reaction SiHFClBr(g) + e⁻ → SiHClBr(g) + F⁻(g) / B2GP-PLYP-D3(BJ)//ωB97X-D3(BJ) (remark: not checked against measurements) / thermochemical threshold at 0 K: 3.15 eV
nitrogen atom adsorbed on the clean (100) facet of TiN, coverage 0.86 per nm² / vdW-DF2 (remark: a bond of the surface opens) / closest bonding distance of adsorbate N to surface Ti: 2.20 Å
zinc-blende ZnS(110), with one H2S for each top Zn, a third of them split into SH and H, Hf atom (in Cl3Hf; bonded to 3 Cl, and to 3 S of the surface) of the adsorbed product of the step S-H* + HfCl4 → S-HfCl3* + HCl, coverage 0.82 per nm² / r2SCAN ΔSCF on r2SCAN+rVV10 geometries (remark: not checked against measurements; the surface is metastable, as it has a lower form; the product may have lower forms; less sure for a transition metal in a compound) / initial-state contribution to the hafnium 4f7/2 chemical shift from hafnium with 4 bonded chlorine neighbours in HfCl4 vapour: -0.68 eV
Si3N4 (amorphous), one He atom, at one cell's bottleneck, in a ring of 4 Si and 4 N atoms, centred 1.62 Å from the nearest atom of the undisturbed glass, closest contact He to Si 1.78 Å, at the transition state / r2SCAN+rVV10 (remark: a learned potential made the glass) / guest harm. vib. freq. (highest, glass fixed): 1020 1/cm / harmonic vibrational frequency of the guest's 2nd highest mode with the glass atoms frozen: 660 1/cm
CO2 adsorbed on Co(0001) / optB88-vdW//rev-vdW-DF2 (remark: the same calculation in rev-vdW-DF2 missed its lab check on binding energies) / harmonic free energy of adsorption at 10 Pa and 200 °C: 0.73 eV / harmonic free energy of adsorption at 10 Pa and 300 °C: 0.92 eV / harmonic free energy of adsorption at 10 Pa and 400 °C: 1.10 eV
monoclinic HfO2 (P21/c), La on Hf's site, in its lowest form at each charge / HSE06 (remark: the supercell may bias an open shell's anisotropy; not checked against measurements) / biaxial strain coefficient of the formation energy, (001) plane, tensile strain positive, charge state q = 0: -232 meV/% / ∂E_form/∂ε for [100] uniaxial loading with free lateral relaxation, tensile strain positive, charge 0: -49 meV/%
amorphous In-Ga-Zn-O (In:Ga:Zn = 1:3:2), In atom (bonded to 6 O; 3.14 Å from the defect) at interstitial H (charge -1; as H on metal; nearest metals Zn at 1.7 Å, Zn at 1.7 Å, Zn at 2.4 Å, Zn at 3.1 Å and In at 3.1 Å) / r2SCAN (remark: not checked against measurements; a learned potential made the glass; usually not the lowest form at this charge; without the cell's charged background, about 0.2 eV higher per unit of positive charge; with the core hole its sign may differ) / In 1s binding energy shift in the initial-state approximation, relative to the In mean in the pristine film: 0.06 eV / initial-state ΔBE(In 1s) vs. the same atom without the defect: 0.01 eV
biaxially strained H-covered Si(001)-(2×1), ε = +3.0%, reaction BH3(g) + H* → BH2* + H2(g) (exchange with a surface group; the two bonds swap partners) at a surface Si atom, 2.51 nm² cell / r2SCAN+rVV10 / ZPE contribution to the adsorption energy of the precursor state before reaction: 0.12 eV / ΔE_ZPE of the overall reaction, from separated reactants to separated products: -0.08 eV
the sixth transition state in the aqueous cleavage of the Si-N bond of Si(NH2)2F-NHSiH3 (a cluster model of silicon nitride) by water (helped by H2PO4⁻), 3 further explicit waters, etchant at 1 mol/L, associative path; at this point: H transfer / ωB97M-V/SMD//B3LYP-D4 / bond order (Wiberg) of the Si–N linkage to the departing fragment: 0.67 / central Si atomic charge (IAO): 1.79 e / IAO charge q(N) of the leaving atom: -1.19 e
amorphous oxide of In and Ga in the atomic ratio 2:1, In atom (bonded to 6 O; 3.73 Å from the defect) at an O vacancy (charge 0; the missing O was bonded to 4 In; nearest metals In at 1.9 Å, In at 2.1 Å, In at 2.2 Å, In at 2.6 Å and In at 3.6 Å) / r2SCAN (remark: not checked against measurements; a learned potential made the glass; it may ionize in a larger cell; with the core hole its sign may differ) / In 1s binding energy shift in the initial-state approximation, relative to the In mean in the pristine film: 0.06 eV / initial-state ΔBE(In 1s) vs. the same atom without the defect: 0.03 eV
otherwise H-saturated Ge(110) surface, band of the antisymmetric Ge-H stretch of GeH3 bonded to Ge (2 modes per cell) at the reacting site after the step GeH4(g) → GeH3* + H* (at two bonded surface atoms (bare Ge and bare Ge)), 1.4 nm² cell / PBEsol (remark: the product may have lower forms) / ⟨d⟩ of the stretching bonds: 1.537 Å
Ge cluster model GeHF2-GeH3 undergoing Ge-Ge oxidation by HO2⁻ in water, 3 further explicit waters, etchant at 1 mol/L, multistep oxidation / ωB97M-V/SMD//B3LYP-D4 (remark: this method missed its lab check; probably too high, as this functional overestimates saddles with a long O-O bond; ωB97M-V's barriers for Ge and SiGe are far above those from measured etch rates) / largest free energy barrier at 25 °C measured from the reactants or any preceding on- or off-pathway minimum: 99.3 kJ mol⁻¹ / log10 of the reaction rate per bond in 1/s from the Eyring equation at 25 °C with 1 M etchant: -4.6 / Eyring log(k2/M⁻¹ s⁻¹) per bond at 25 °C and infinite dilution: 2.2
gas-phase reaction Ir(hfac)(cod) + NH3 → Ir(NH2)(cod) + Hhfac, cod: 1,5-cyclooctadiene, hfac: hexafluoroacetylacetonato / ωB97M(2)//PBE0-D3(BJ) (remark: not checked against measurements; a species has a lower, rearranged form) / reaction enthalpy at 298 K: 208.0 kJ mol⁻¹
amorphous oxide of In and Zn in the atomic ratio 1:3, Zn atom (bonded to 4 O; 3.64 Å from the defect) at an O vacancy (charge 0; the missing O was bonded to 2 In and 2 Zn; nearest metals In at 1.4 Å, Zn at 2.1 Å, In at 2.7 Å, Zn at 3.2 Å and Zn at 3.3 Å) / HSE06 on r2SCAN geometries (remark: such values missed their lab check; a learned potential made the glass; includes a lasting rearrangement of the glass) / nuclear quadrupole coupling constant C_Q of ⁶⁷Zn: -25.8 MHz
the reaction MoI* → Mo* + I* on Mo(111) / r2SCAN+rVV10//rev-vdW-DF2 (remark: the same calculation in rev-vdW-DF2 missed its lab check) / Ea from the adsorbed reactant: 0.33 eV
methylated amorphous SiO2 (a model of SiOCH), with 2.8 Si-CH3 and 1.4 OH per nm², reaction O-H* + SiH3(NiPr2) → O-SiH3* + HNiPr2 (SiH3(NiPr2) = (diisopropylamino)silane), 1.45 nm² cell, gas at 10 Pa / transition-state theory on HSE06-D3(BJ)//r2SCAN+rVV10 (remark: r2SCAN+rVV10 missed its lab check on sticking probabilities; one patch of a glass that a learned potential made; the slab may have a lower form) / log10 of the net rate per site in s⁻¹ at 150 °C, ignoring competing reactions: 1.5 / log10 of the net rate per site in s⁻¹ at 250 °C, ignoring competing reactions: 0.6 / log10 of the net rate per site in s⁻¹ at 350 °C, ignoring competing reactions: 0.1 / log10 of the net rate per site in s⁻¹ at 450 °C, ignoring competing reactions: -0.3
gas-phase ion-pair formation e⁻ + CoCl2(NHMe2) → CoCl2⁻ + HNMe2⁺ + e⁻ / B2GP-PLYP-D3(BJ)//ωB97X-D3(BJ) (remark: not checked against measurements; spin-contaminated) / thermochemical threshold at 0 K: 6.83 eV
polar o-HfO2 co-doped on the cation sublattice with Ga (12.5%) and Ta (12.5%), stress-free, one quasi-random Hf24Ga4Ta4O64 cell, single domain, axis 1 the long one and 3 along the polarization as counted from fluorite / LDA (remark: not checked against measurements) / elastic modulus C11: 332 GPa / elastic modulus C22: 381 GPa / elastic modulus C33: 393 GPa / elastic modulus C23: 134 GPa / elastic modulus C13: 99 GPa / elastic modulus C12: 124 GPa
4H-SiC (P63mc), Cu on Si's site, 4H polytype, charge +1, spin 1, on the hexagonal site of Si, about C1 symmetry / HSE06 / sum of C atomic spin populations: 1.47 electrons / sum of Cu atomic spin populations: 0.41 electrons / sum of Si atomic spin populations: 0.12 electrons
CH3C(CH2)N* dissociation to CH3CN* + CH2* on CoSi2(111)-Si / r2SCAN+rVV10//rev-vdW-DF2 (remark: not checked against measurements) / energy of reaction with all species adsorbed separately: 0.73 eV
Si3H8 bound to the Si-terminated (210) face of HfSi (unit cell with b < c < a) / optB88-vdW//rev-vdW-DF2 (remark: the same calculation in rev-vdW-DF2 missed its lab check on binding energies; an adsorbate has partly split) / harmonic free energy of adsorption at 10 Pa and 200 °C: -0.78 eV / harmonic free energy of adsorption at 10 Pa and 300 °C: -0.47 eV / harmonic free energy of adsorption at 10 Pa and 400 °C: -0.16 eV
interstitial H2O (molecular or as 2 OH) in a-In-Ga-Zn-O with In:Ga:Zn = 1:4:1, at a site beside a void where it rests at charge 0 as a whole molecule, with O bonded to In at 2.31 Å / DD-PBE0 (remark: a learned potential made the glass; not checked against measurements, and a related check on crystals missed; one site in one model) / E_2OH − E_molecule: 0.09 eV
amorphous oxide of In and Zn in the atomic ratio 1:1, O atom (bonded to 3 In and 1 Zn; 3.35 Å from the defect) at an O vacancy (charge +2; the missing O was bonded to 3 In and 1 Zn; nearest metals Zn at 2.1 Å, In at 2.2 Å, In at 2.5 Å, In at 2.7 Å and Zn at 3.4 Å) / r2SCAN (remark: such values missed their lab check; a learned potential made the glass) / nuclear quadrupole coupling constant C_Q of ¹⁷O: -4.72 MHz / ηQ: 0.39
first transition state in the aqueous cleavage of the Al-F bond of AlF2(H2O)3-F by HF, 3 further explicit waters, etchant at 1 mol/L, a path on which the metal first binds the new group; at this point: Al-F forms and H transfer / B3LYP-D4/C-PCM / d(Al–F) for the bond to the leaving group: 1.739 Å / imaginary frequency magnitude: 82 1/cm / length of the partially formed Al-F bond: 2.560 Å / forming bond–leaving group bond angle: 80 °
gas-phase silylation MoO2(acac)2 + SiH4 → MoO2(SiH3)(acac) + Hacac, Hacac: acetylacetone (enol), acac: acetylacetonate / ωB97X-D3(BJ) (remark: a species has a lower, rearranged form) / length of the newly formed Mo–Si bond in the first product: 2.55 Å / Mayer bond order of the new Mo-Si bond in the first product: 0.94 / Hirshfeld partial charge on the Mo atom of the first product: 0.80 e
uncharged aqueous species [CrO2Cl2(H2O)2], distorted octahedral, singlet / B3LYP-D4/C-PCM with no outer waters / highest vibrational wavenumber in the harmonic approximation: 3813 1/cm
Ru monomer at a close-packed step on W(110) / r2SCAN+rVV10 (remark: this method missed its lab check on barriers; the slab's magnetism may be an artefact) / diffusion barrier for hops on the terrace above the step: 0.954 eV / activation energy for adatom hopping along the foot of the step: 0.693 eV / E_hop for descent over the step (from the upper edge): 1.527 eV / ESB for a descending hop (descent transition state relative to terrace transition state): 0.928 eV / exchange barrier for interlayer transport down the step, measured from the upper-edge site: 1.618 eV / ES barrier for descent by exchange, E_saddle(step) − E_saddle(terrace): 1.018 eV
uncharged aqueous species [NiCl2(H2O)4], octahedral, triplet / ωB97M-V/SMD//B3LYP-D4 with no outer waters / Wiberg bond order of the Ni–Cl bond: 0.27 / WBI_min(Ni–OH2): 0.14 / Ni–H₂O Wiberg bond order (highest value): 0.15
complex of Cl with a Si dangling bond (three Si neighbors) in the vicinity of the Si(001)/Al2O3 interface, 0.9 Å into the Si from interface 1, the upper (001) face of Si against Al2O3 / HISS (remark: one site in one model; the site was built around H, so may be tight; a lower structure may be missing; not checked against measurements) / energy required to remove the Cl atom to a free neutral atom at fixed defect charge -1: 1.53 eV
amorphous In-Ga-Zn-O (In:Ga:Zn = 2:2:1), In atom (bonded to 6 O at 2.05 to 2.46 Å), defect-free, quenched sample 2 / r2SCAN with semicore states (remark: such values missed their lab check, which had only other elements; a learned potential made the glass) / ¹¹⁵In NQCC (C_Q): 327 MHz
bilayer α-In2Se3 with oppositely polarized layers (tetrahedral sides inward) in AcBbA BcCaB registry, at -4% biaxial strain, sites lettered from the bottom, anions in capitals / rev-vdW-DF2 (remark: not checked against measurements; a layer's own planes slip at some shifts, so it may keep its form only by symmetry) / E_VBM − E_vac (top side): -6.180 eV / vacuum-aligned CBM (top-side vacuum reference): -5.763 eV
gaseous GaBr2I, name: dibromoiodogallium / r2SCAN-D4//ωB97X-D3(BJ) (remark: not checked against measurements; probably a little low, as the bonds to iodine come out too short) / EA_vert: 0.90 eV / vertical detachment energy (VDE) of the anion: 3.15 eV